{"compound": "a-InGaZnO4 (low density, 4.75 g/cc)", "system": "Zn atom (bonded to 4 O; 3.30 Å from the defect) at an O vacancy holding one H (charge -1; as H on metal; the missing O was bonded to 2 In and 1 Ga; nearest metals Ga at 1.9 Å, In at 2.0 Å, In at 2.2 Å, Zn at 3.3 Å and Zn at 3.4 Å)", "method": "LAK on r2SCAN geometries", "remark": "such values missed their lab check; a learned potential made the glass; the structure isn't a minimum in HSE06; metals trap two of the electrons, and in HSE06 such forms are almost never as stable as charge +1", "electric quadrupole interaction constant C_Q(⁶⁷Zn) [MHz]": 40.8}